Calculated properties

(Ta_MoV_S) pair in suspended monolayer 2H-MoS₂ was studied in rev-vdW-DF2 (remark: not checked against measurements), where its formation energy when neutral (from bcc Ta, bcc Mo and α-S) equals 2.55 eV.
(Cr_WV_S) pair in suspended monolayer 2H-WS₂ was studied in rev-vdW-DF2 (remark: its spin or shape changed in this method; a lower bound, as the guest's own compounds aren't counted; not checked against measurements), where its formation energy of the neutral defect under W-rich conditions, with μ_Cr referenced to bcc Cr equals 2.23 eV and its formation energy of the neutral defect under S-rich conditions, with μ_Cr referenced to bcc Cr equals 0.98 eV.